{"compound": "hcp Co", "space_group": "P63/mmc", "method": "PBE", "net magnetic moment μ [μB/atom]": 1.6, "experiment": "saturation moment per atom 1.7 μB (0 K)"}
{"compound": "B2 FeAl(1 1 0) surface", "system": "d_slab = 4.1 Å", "method": "PBE", "net magnetic moment μ [μB/atom]": 1.1}
{"compound": "CoPd", "space_group": "P-3m1", "method": "r2SCAN", "net magnetic moment μ [μB/atom]": 1.1, "experiment": "CoPd (phase not stated): saturation moment per atom 1.16 μB"}
{"compound": "Fe2ScIn3S8", "space_group": "R-3m", "method": "PBE", "net magnetic moment μ [μB/atom]": 0.6}
{"compound": "CsMoFeP2", "space_group": "I-4m2", "method": "PBE", "net magnetic moment μ [μB/atom]": 0.6}
{"compound": "Co2NiCu2", "space_group": "Immm", "method": "r2SCAN", "net magnetic moment μ [μB/atom]": 0.8}
{"compound": "NbMn", "system": "(010) film, about 11 Å thick ({110} on the underlying cubic axes)", "method": "PBE", "net magnetic moment μ [μB/atom]": 0.4}
{"compound": "TiNbO4", "space_group": "I-4m2", "system": "(100) surface, 7.8 Å film", "method": "WC", "net magnetic moment μ [μB/atom]": 0.0}
{"compound": "CrTiN2(1 1 0) surface", "space_group": "P4/mmm", "system": "d_slab = 8.3 Å", "method": "LDA", "net magnetic moment μ [μB/atom]": 0.6}
{"compound": "TiNbCoRu", "space_group": "Imma", "method": "PBEsol", "net magnetic moment μ [μB/atom]": 0.4}
{"compound": "Ni2Cu", "space_group": "I4/mmm", "system": "(100) surface, 4.9 Å film", "method": "PBEsol", "net magnetic moment μ [μB/atom]": 0.4}
{"compound": "1T-CrTe2", "space_group": "P-3m1", "system": "two-dimensional structure, 4 layers thick", "method": "LDA", "net magnetic moment μ [μB/atom]": 0.8}
{"compound": "FeCoNi2(1 1 0) surface", "space_group": "Pmmm", "system": "d_slab = 4.0 Å", "method": "LDA", "net magnetic moment μ [μB/atom]": 1.4}
{"compound": "Sr2RuSnO6", "space_group": "I4/m", "method": "r2SCAN", "net magnetic moment μ [μB/atom]": 0.2}
{"compound": "CoPdNi(11-20) surface", "space_group": "P3m1", "system": "d_slab = 6.5 Å", "method": "PBEsol", "net magnetic moment μ [μB/atom]": 1.0}
{"compound": "Fe3Pd", "space_group": "Cmmm", "method": "WC", "net magnetic moment μ [μB/atom]": 2.1}